{"compound": "AlZr2B2", "space_group": "No. 65", "method": "r²SCAN", "Bader partial charge averaged over Zr sites [e]": 1.37, "Bader partial charge averaged over Al sites [e]": -0.09, "Bader partial charge averaged over B sites [e]": -1.32}
{"compound": "Ta4GeC2Sb", "space_group": "No. 187", "method": "r²SCAN", "interband imaginary permittivity ε″ at 3 eV": 17, "interband imaginary permittivity ε″ at 5 eV": 12}
{"compound": "BaAsN", "space_group": "C2/m", "method": "r2SCAN+rVV10", "Ba 5d partial density of states at the Fermi level per eV per Ba atom": 0.34, "As 4s partial density of states at the Fermi level per eV per As atom": 0.048, "As 4p partial density of states at the Fermi level per eV per As atom": 0.33, "N 2p partial density of states at the Fermi level per eV per N atom": 0.66}
{"compound": "Zn4LaCa3", "space_group": "No. 123", "method": "r²SCAN", "V/N [Å³/atom]": 25.0}
{"compound": "Al5Ag4Ba2Li", "space_group": "No. 38", "method": "r²SCAN", "Bader partial charge averaged over Li sites [e]": 0.84, "Bader partial charge averaged over Ba sites [e]": 1.22, "Bader partial charge averaged over Ag sites [e]": -1.34, "Bader partial charge averaged over Al sites [e]": 0.41}
{"compound": "Na2Mn(SeO4)2·2H2O", "space_group": "No. 14", "method": "r2SCAN+U", "heat of formation [eV atom⁻¹]": -1.36}
{"compound": "AgPt2Fe", "space_group": "No. 166", "method": "r²SCAN", "unscreened free-electron (Drude) plasma energy [eV]": 6.95, "minimum unscreened ħω_p over polarizations [eV]": 5.42, "lowest bulk plasmon energy [eV]": 23.53, "negative of the ratio of the real to the imaginary part of the permittivity at 633 nm": 0.65, "opaque-surface solar absorptance α_sol [%]": 31, "visible light transmittance of a 10 nm film [%]": 28}
{"compound": "WTi2", "space_group": "No. 164", "method": "r²SCAN", "remark": "With all its spins parallel, the crystal lies 10.0 meV per spin above this order in r2SCAN, which is far less than in the model. So its spins don't follow the model, and none of these values can be relied on", "average spin moment per Ti atom including induced moments [μB]": 0.58}
{"compound": "BiFeSe3O9", "space_group": "No. 19", "method": "r2SCAN+U", "size of the spin moment per iron atom with spin-orbit interaction included [μB]": 4.01}
{"compound": "monoclinic double perovskite MoCaSr2O6", "method": "r2SCAN shifted to the HSE06 gap", "refractive index at 589 nm for light polarized at 55° to a": 2.18, "index of refraction for b-polarized light (589 nm)": 2.19, "refractive index at 589 nm at 20° to the c axis": 2.19}
{"compound": "VSn2Sr3O9", "space_group": "No. 12", "method": "r2SCAN+U", "O 2p orbital occupancy per atom": 5.2, "barycentre of the filled part of the O 2p band referenced to the valence band edge E_v [eV]": -3.20}
{"compound": "Mg2Pd2Pt4B", "space_group": "I4/mmm", "method": "r²SCAN", "CIELAB lightness L*": 84, "CIE a*": 3, "b*": 5, "C*_ab": 6}
{"compound": "AuAg2Ba2", "space_group": "No. 38", "method": "r²SCAN", "K_0 [GPa]": 32}
{"compound": "AuSbSe3", "space_group": "No. 12", "method": "r2SCAN+rVV10", "heat of formation [eV atom⁻¹]": -0.12}
{"compound": "SnSrBaBr6", "space_group": "No. 102", "method": "r2SCAN+rVV10", "principal component of the electric field gradient at the barium site [×10²¹ V/m²]": 4.24, "asymmetry parameter of the electric field gradient at Ba": 0.41, "Ba quadrupolar coupling constant C_Q (absolute value) [MHz]": 24.2, "maximum barium nuclear quadrupole resonance (NQR) frequency [MHz]": 12.4, "principal component of the electric field gradient at the strontium site [×10²¹ V/m²]": -1.74, "asymmetry parameter of the electric field gradient at Sr": 0.92}
{"compound": "SnAgCa", "space_group": "No. 187", "method": "r²SCAN", "V/N [Å³/atom]": 24.6}
{"compound": "PtSc3O", "space_group": "No. 63", "method": "r²SCAN", "C_abs/V of a small sphere in water (400–700 nm) [μm²/μm³]": 25, "C_abs/V of a small sphere in water (700–1350 nm) [μm²/μm³]": 6.3}
{"compound": "C10H12CoN6O6", "space_group": "C2/c", "method": "r2SCAN+rVV10", "saturation magnetization [T]": 0.11}
{"compound": "Mg2Ca2As3", "space_group": "No. 12", "method": "r²SCAN", "avg. Bader vol. (Ca) [Å³]": 14.6, "avg. Bader vol. (Mg) [Å³]": 6.7, "avg. Bader vol. (As) [Å³]": 41.0}
{"compound": "ScTm2Li3Se6", "space_group": "No. 12", "method": "r²SCAN", "V/N [Å³/atom]": 21.8}
{"compound": "PaLaSr2P4", "space_group": "No. 10", "method": "r2SCAN + SOC", "spin splitting of the valence band [meV]": 0.00, "coefficient α of the SOC-induced valence-band spin splitting [eV Å]": 0.00, "spin-orbit-induced spin splitting in the conduction band [meV]": 0.00, "conduction-band spin-splitting coefficient α [eV Å]": 0.00}
{"compound": "C7H11ClN2O2S", "space_group": "P-1", "method": "r2SCAN+rVV10", "VB1–VB2 splitting [eV]": 0.10}
{"compound": "C11H10O4", "space_group": "No. 2", "method": "r2SCAN+rVV10", "E_hull [meV/atom]": 245, "cohesive energy E_c [eV atom⁻¹]": 5.07, "mass per unit volume [g/cm3]": 1.47}
{"compound": "PbGe2Br6", "space_group": "No. 12", "method": "r2SCAN+rVV10", "m*_e (∥ layers) [m_0]": 0.32, "m*_DOS (electrons) [m_0]": 0.59, "effective DOS N_c (T = 300 K) [per cm³]": 1.1e+19, "ΔE to next CB [eV]": 0.52, "effective hole mass [m_0]": 1.7, "effective hole mass in the layer plane [m_0]": 1.9}
{"compound": "CsReF6", "space_group": "R-3", "method": "r²SCAN", "Pugh's ratio B/G": 2.35, "speed of longitudinal sound waves [km s⁻¹]": 2.12, "shear-wave speed c_s [km s⁻¹]": 1.10, "mean acoustic wave velocity [km s⁻¹]": 1.23, "Debye temperature T_D [K]": 140, "minimum lattice contribution to the thermal conductivity [W/m·K]": 0.35}
{"compound": "PbSiF6", "space_group": "R-3m", "method": "r2SCAN + SOC", "spin splitting of the valence band [meV]": 0.00, "coefficient α of the SOC-induced valence-band spin splitting [eV Å]": 0.00, "spin-orbit-induced spin splitting in the conduction band [meV]": 0.00, "conduction-band spin-splitting coefficient α [eV Å]": 0.00}
{"compound": "C15H22AlNO", "space_group": "No. 2", "method": "HSE06", "calculated band-gap energy [eV]": 4.08}
{"compound": "Nb2PdPt6", "space_group": "C2/m", "method": "r²SCAN", "C_abs/V of a small sphere in water (400–700 nm) [μm²/μm³]": 8.6, "C_abs/V of a small sphere in water (700–1350 nm) [μm²/μm³]": 3.0}
{"compound": "La5Sn3C", "space_group": "P63/mcm", "method": "r²SCAN", "Bader partial charge averaged over La sites [e]": 1.41, "Bader partial charge averaged over Sn sites [e]": -1.70, "Bader partial charge averaged over C sites [e]": -1.96}
{"compound": "MnF3", "space_group": "Pbam", "method": "r2SCAN+U", "c-axis hole effective mass [m_0]": 1.4, "effective hole mass parallel to a [m_0]": 2.3, "hole effective mass along b [m_0]": 2.3}
{"compound": "Li2CdGeF8", "space_group": "Cmmm", "method": "r²SCAN", "m*_DOS (electrons) [m_0]": 0.64, "effective DOS N_c (T = 300 K) [per cm³]": 1.3e+19, "ΔE to next CB [eV]": 2.52, "effective hole mass [m_0]": 1.9, "hole density-of-states effective mass [m_0]": 7.0, "valence-band effective DOS at 300 K [per cm³]": 4.7e+20}
{"compound": "Al3Pd2Ir", "space_group": "No. 123", "method": "r²SCAN", "interband imaginary permittivity ε″ at 0.5 eV": 46, "interband imaginary permittivity ε″ at 0.75 eV": 40, "interband imaginary permittivity ε″ at 1 eV": 22, "interband imaginary permittivity ε″ at 1.25 eV": 13, "interband imaginary permittivity ε″ at 1.5 eV": 13, "interband imaginary permittivity ε″ at 2 eV": 7.7}